First-principles data

ordered In1.5Al0.5BN3 (Cm, #8) by r²SCAN => mean In-site bond distance (CN = 3) 2.175 Å
InSb3SeTe5 (Cm, #8) by PBE+D3(BJ) => mean In-site bond distance (CN = 3) 2.735 Å